Within r2SCAN+rVV10, the band of the bend of OH bonded to Si (one mode per cell) at the reacting site before the step O-H* + SiMe3(NMe2) → O-SiMe3* + HNMe2 on α-quartz SiO2(10-10) surface with 7.6 vicinal silanols/nm² (1.3 nm² per periodic cell) (remark: such values missed their lab check in r2SCAN+rVV10) is found to have a harmonic wavenumber of 986 cm-1 and a harmonic wavenumber with D in place of H of 770 cm-1.
Within rev-vdW-DF2, Sc in place of one Si atom 3.0 Å below the Co/Si-terminated CoSi(100) surface (remark: this method missed its lab check on pure metals) is found to have a segregation energy (from the like site 4.4 Å deep, negative if this site is favored) of -0.08 eV.
A pair of Cu atoms, each substituting for Al, in Al (aluminum) (Fm-3m, cubic) (cell with 108 lattice sites, actual separation 4.86 Å, nominal site separation 4.88 Å, 2 mutual host neighbours) was studied in PBEsol on rescaled r2SCAN geometries (remark: the same calculation in r2SCAN missed its lab check on indium's pairs in Cu and Ag; may not be converged with the k-mesh), where its binding energy (positive if they attract) equals -0.003 eV.
the gas-phase reaction CH2CCHCHCHCCH → CHCCHCHCHCCH + H was studied in optB88-vdW//PBE0-D3(BJ), where its reaction enthalpy at 298 K equals 336.1 kJ/mol.
An O atom (bonded to 4 In at 2.10 to 2.27 Å) in amorphous InGaZnO4 quenched at 3 K/ps (defect-free, melt-quenched sample 6) was studied in r2SCAN (remark: such values missed their lab check; a learned potential made the glass), where its quadrupole coupling C_Q of ¹⁷O equals 0.94 MHz and its field-gradient asymmetry η equals 0.51.
*CHCHCHCHCH → *CHCHCCHCH + *H on the Co/Si-terminated CoSi2(110) facet was studied in rev-vdW-DF2, where its C-H distance in the transition state (breaking bond) equals 1.44 Å, its magnitude of the transition state's imaginary frequency (rigid slab) equals 1185 cm-1, its net Bader charge on the adsorbate in the transition state equals -2.15 e and its zero-point correction to the forward barrier equals -0.16 eV.
An Ag substitutional on Al (AgAl) in InAlP2 (P-4m2, tetragonal) (at the chemical-potential limit giving the lowest formation energy, Δμ(Ag) = 0 eV, Δμ(Al) = -1.42 eV (elemental references)) was studied in r2SCAN with HSE06 band edges + a polaron self-interaction correction (remark: not checked against measurements), where its formation energy with Fermi level at valence band top (charge -1) equals 2.64 eV and its formation energy with Fermi level in mid gap equals 1.50 eV.
the reaction SiH(CH3)3* → Si(CH3)3* + H* on Ru(0001) precovered with 5.9 Cl per nm² (1.02 nm² cell) was studied in harmonic transition-state theory on r2SCAN+rVV10//rev-vdW-DF2 (remark: the same calculation in rev-vdW-DF2 missed its lab check on clean surfaces' barriers; may be too fast, as any rise to the separated fragments isn't counted), where its log10 of the forward rate constant in s⁻¹ (200 °C) equals 10.2, its log10 of the forward rate constant in s⁻¹ (300 °C) equals 10.5 and its log10 of the forward rate constant in s⁻¹ (400 °C) equals 10.7.
An O atom (bonded to 4 Zn; 3.75 Å from the defect) at interstitial H (charge -1; as a hydroxyl; nearest metals Zn at 2.4 Å, In at 2.8 Å, In at 2.9 Å, In at 3.0 Å and In at 3.1 Å) in amorphous In-Zn oxide (In:Zn = 2:1) was studied in r2SCAN (remark: such values missed their lab check; a learned potential made the glass; metals trap two of the electrons, and in HSE06 such forms are almost never as stable as charge +1; the sign means little, as η is near 1), where its quadrupole coupling C_Q of ¹⁷O equals 1.55 MHz and its field-gradient asymmetry η equals 0.96.
Within RPBE on r2SCAN geometries, a Na interstitial defect (Na_i) in NiSi2 (nickel disilicide) (Fm-3m, cubic) (remark: not checked against measurements) is found to have a solution energy (against bulk Na) of 3.19 eV.
the reaction Zr(CH3O)(MeCp)2(CH3)(g) + 3 SiH2I2(g) → ZrSi2(s) + MeCpH(g) + cyclo[C(CH2)CHCHCHCH](g) + SiI4(g) + 1/2 C2H4(g) + HCHO(g) + 3 H2(g) + 2 HI(g) (MeCpH: 1-methylcyclopentadiene) was studied in r2SCAN+rVV10//rev-vdW-DF2 (remark: this method missed its lab check, putting depositions too far uphill), where its electronic reaction energy equals 6.41 eV, its reaction free energy with each gas at 1 bar (200 °C) equals 2.60 eV, its reaction free energy with each gas at 1 bar (300 °C) equals 1.92 eV and its reaction free energy with each gas at 1 bar (400 °C) equals 1.24 eV.
Ca diffusion by exchange with a vacancy in OsAl (Pm-3m, cubic) (Os-site substitutional–vacancy pair, vacancy also on the Os site) was studied in r2SCAN, where its Bader charge of Ca (in the lowest state) equals 1.15 e, its magnetic moment of Ca (in the lowest state) equals 0 μB, its relaxation volume (in the lowest state) equals 11.5 Å³, its shortest Ca-Al distance (in the lowest state) equals 2.75 Å and its shortest Ca-Os distance (in the lowest state) equals 2.98 Å.
The nearest metal to an H on metal at interstitial H (charge -1) in a-In–Ga–Zn–O with cation ratio In:Ga:Zn = 1:2:1 was studied in LAK on r2SCAN geometries (remark: such values missed their lab check; a learned potential made the glass; most sites include a lasting rearrangement of the glass; most sites probably have a lower form), where its size of the quadrupole coupling C_Q of ⁶⁷Zn (mean over 12 sites where that is Zn) equals 23.3 MHz, its size of the quadrupole coupling C_Q of ⁶⁷Zn (lowest of 12 sites where that is Zn) equals 11.3 MHz, its size of the quadrupole coupling C_Q of ⁶⁷Zn (highest of 12 sites where that is Zn) equals 36.8 MHz, its scatter (1σ) of the size of the quadrupole coupling C_Q of ⁶⁷Zn (over 12 sites where that is Zn) equals 7.5 MHz, its size of the quadrupole coupling C_Q of ⁶⁷Zn (mean over the 9 sites where it's bonded to 3 O and 1 H) equals 23.9 MHz and its size of the quadrupole coupling C_Q of ⁶⁷Zn (mean over the 3 sites where it's bonded to 4 O and 1 H) equals 21.4 MHz.
Within harmonic transition-state theory on optB88-vdW//rev-vdW-DF2, the reaction Rh(Cp)* + O* → Rh* + cyclo[CH(O)CHCHCHCH]* on Rh(211) (remark: the same calculation in rev-vdW-DF2 missed its lab check on barriers; an adsorbate's ring lies on the surface, and has nearly left its metal; the saddle is only one stage's, and another may be higher; a much lower path may exist; DFT didn't follow the whole path) is found to have a log10 of the forward rate constant in s⁻¹ (200 °C, per site at unit coverages) of -10.6, a log10 of the forward rate constant in s⁻¹ (300 °C, per site at unit coverages) of -6.4 and a log10 of the forward rate constant in s⁻¹ (400 °C, per site at unit coverages) of -3.5.
Within harmonic transition-state theory on RPBE//rev-vdW-DF2, the reaction Ni(CH2CHCH2)(Cp)* → Ni(cyclo[CCHCHCHCH])(CH2CHCH2)* + H* on Ni-terminated δ-Ni2Si(100) (axes b < a < c) precovered with 7.6 H per nm² (1.05 nm² cell) (remark: the layer rearranges into a higher form than its reference, and a lower one may exist; an adsorbate's ring lies on the surface, and has nearly left its metal; DFT didn't follow the whole path; may be too fast, as any rise to the separated fragments isn't counted; the reactant is unbound in this method, so this means little) is found to have a log10 of the forward rate constant in s⁻¹ (200 °C) of 0.9, a log10 of the forward rate constant in s⁻¹ (300 °C) of 3.1 and a log10 of the forward rate constant in s⁻¹ (400 °C) of 4.7.
interstitial H in amorphous In-Ga-Zn oxide (In:Ga:Zn = 4:1:1) (Fermi level at the conduction band minimum, against ½H2) was studied in r2SCAN (remark: a learned potential made the glass; the activation energy is too high, to judge by measurements), where its standard deviation over samples of the lowest formation energy plus long-range migration barrier (charge +1) equals 0.09 eV.
Within r2SCAN+rVV10, the etch step *NbCl3 + *Cl → NbCl4(g) (the Nb is an adatom, and takes Cl from the terrace) on Nb(110) with 3.3 Cl/nm² on the terrace (1.23 nm² slab cell) (remark: the saddle may be that of another motion) is found to have a Nb-Cl distance at the transition state (a bond that the reaction forms) of 3.96 Å and a lower bound on the transition state's imaginary frequency of 85 cm-1.
Within ωB97X-D3(BJ), the gas-phase abstraction reaction of Ta(CH3)3Cl2 with CH3 to give Ta(CH2)(CH3)2Cl2 and CH4 is found to have an activation entropy at 298 K and 1 bar (from separated reactants, doublet path) of -120.2 J/(mol K) and a zero-point contribution to the activation enthalpy (from separated reactants, doublet path) of -1.3 kJ/mol.
Within PBEsol on HSE06 geometries, a S–vacancy defect pair (SC–VSi) in 4H-silicon carbide (4H polytype, charge -1, spin 1/2, on the hexagonal site of C and the quasi-cubic site of Si, about C1 symmetry, nucleus: C with 4 Si at 1.88 to 1.90 Å, 2.9 Å from the atom with the most spin) is found to have an isotropic ¹³C hyperfine coupling a of 15.1 MHz, an axial ¹³C hyperfine coupling b (A∥ = a + 2b) of 4.49 MHz and a net spin on the atom (in its Voronoi cell) of 0.043 electrons.
Within r2SCAN, Hf on Al's site next to a vacancy of Al in alpha-Al2O3 (R-3c) (charge -2) (remark: such values missed their lab check) is found to have an initial-state O 1s binding-energy shift from the perfect crystal (one atom 1.1 Å from the defect's centre) of -0.26 eV, an initial-state O 1s binding-energy shift from the perfect crystal (one atom 1.8 Å from the defect's centre) of -0.82 eV, an initial-state O 1s binding-energy shift from the perfect crystal (one atom 2.0 Å from the defect's centre) of -0.74 eV, an initial-state O 1s binding-energy shift from the perfect crystal (one atom 2.2 Å from the defect's centre) of -0.82 eV, an initial-state O 1s binding-energy shift from the perfect crystal (one atom 2.4 Å from the defect's centre) of -0.86 eV and an initial-state O 1s binding-energy shift from the perfect crystal (one atom 2.7 Å from the defect's centre, the lower in value of 2 sorts there) of -0.78 eV.
Within HSE06 on r2SCAN geometries, an O atom (bonded to 3 In; 2.80 Å from the defect) at interstitial H (charge -1; as a hydroxyl; nearest metals In at 2.6 Å, In at 2.7 Å, In at 2.9 Å, In at 3.2 Å and In at 3.2 Å) in amorphous-phase In2O3 (remark: such values missed their lab check; a learned potential made the glass; metals trap two of the electrons, and in HSE06 such forms are almost never as stable as charge +1; includes a lasting rearrangement of the glass) is found to have a quadrupole coupling C_Q of ¹⁷O of 6.16 MHz.
the gas-phase dissociative electron attachment e⁻ + La(NH2)(NEtMe)2 → La(NEtMe)2⁻ + NH2 was studied in PBE0-D3(BJ)//ωB97X-D3(BJ) (remark: not checked against measurements), where its thermochemical threshold energy at 0 K equals 3.37 eV.
D1a WNi4 ((101)-oriented single crystal, current direction [11-1], completely diffuse boundary scattering at the surfaces) was studied in r2SCAN + a Boltzmann size-effect model (remark: not checked against measurements; its bulk resistivity comes from a calculation that missed its lab check), where its square-wire resistivity at 295 K (5 nm wide) equals 59.7 μΩ cm, its square-wire resistivity at 295 K (10 nm wide) equals 44.7 μΩ cm and its square-wire resistivity at 295 K (20 nm wide) equals 37.2 μΩ cm.
Within r2SCAN+rVV10, one O atom on free-standing monolayer h-BN with a four-atom hole (one N and its three neighbours) (remark: r2SCAN+rVV10 missed the one such barrier measured; bonds of the sheet break open; only between two bound sites, not for getting free; leaving the opening costs more) is found to have a barrier to pass through the sheet from where it lands of 0.05 eV and a barrier to pass through the sheet from its deepest site of 0.20 eV.
A Cu substitutional on Ge (CuGe) in rutile germanium dioxide (P4_2/mnm, tetragonal) (charge +1, spin 2, about C2v symmetry, nucleus: O with 3 Ge at 1.86 to 1.93 Å, 4.45 Å from the atom with the most spin, mean of 4 alike) was studied in HSE06, where its net p spin on the atom (in its PAW sphere) equals 0.024 electrons.
the gas-phase dissociative ionization e⁻ + Ga(MeCp)Me → GaMe⁺ + MeCp + 2 e⁻ was studied in CCSD(T)//ωB97X-D3(BJ) (remark: not checked against measurements), where its thermochemical threshold energy at 0 K equals 9.09 eV.
Within HSE06, a Zr–H defect pair (Zr_Al–H_i) in wurtzite aluminum nitride (charge +1, spin 1/2, about Cs symmetry, nucleus: N with 3 Al at 1.90 to 1.92 Å and 1 Zr at 2.09 Å, 2.19 Å from the atom with the most spin) (remark: this charge is never the stable one) is found to have a net p spin on the atom (in its PAW sphere) of 0.036 electrons.
Within r2SCAN-D4/SMD//B3LYP-D4, the cleavage of the Si–Br bond in the Si(SiH3)3–Br cluster model of halogen-etched silicon by HF2⁻ in aqueous solution (4 additional explicit water molecules, 1 M etchant, associative mechanism) (remark: this method missed its lab check; the change with temperature is unreliable; rough, as its top isn't a saddle) is found to have a log10 of the Eyring rate per bond in s⁻¹ (80 °C, 1 mol/L of etchant) of 8.1.
Within r2SCAN+rVV10, initially bare GaN(10-10), after adsorbing 4.1 Cl per nm² (0.99 nm² cell) (remark: from a provisional projection) is found to have a mean ICOHP of the intact back bonds to Ga before the modification (surface N bonded to 1 Cl of the added atoms) of -7.05 eV and a mean ICOHP of the intact back bonds to Ga after the modification (surface N bonded to 1 Cl of the added atoms) of -5.23 eV.
Within HISS, a Tc substitutional on Zr (TcZr) in monoclinic zirconia (P2_1/c, monoclinic) (net magnetization 1 μB (q = -4), 0 μB (q = -5)) (remark: one charge is never the lowest (negative U); the host also self-traps holes; such values missed their lab check) is found to have an emission width at 0 K (hole capture at charge -5) of 0.52 eV.
H diffusion along the coincidence interface of Ir(111) with two sheets of graphene (surface cell ratio 13:16, relative rotation 13.9°, residual graphene strain -0.5% / -0.5%) was studied in r2SCAN+rVV10 (remark: the same calculation in r2SCAN missed its lab check; an idealized interface), where its segregation energy from its most stable site in bulk Ir (negative if bound) equals -1.47 eV.
An O atom (bonded to 1 In and 2 Ga; 2.99 Å from the defect) at an O vacancy (charge 0; the missing O was bonded to 1 Ga and 2 Zn; nearest metals Zn at 1.5 Å, Ga at 1.7 Å, Zn at 1.9 Å, Ga at 3.2 Å and In at 3.6 Å) in amorphous In-Ga-Zn oxide (In:Ga:Zn = 1:4:1) was studied in r2SCAN (remark: such values missed their lab check; a learned potential made the glass; includes a lasting rearrangement of the glass; the sign means little, as η is near 1), where its quadrupole coupling C_Q of ¹⁷O equals -4.99 MHz and its field-gradient asymmetry η equals 0.95.